Sr₂Ir₃PtSn₄ in P4̄m2, no. 115 by r2SCAN -> enthalpy of formation -0.6 eV/atom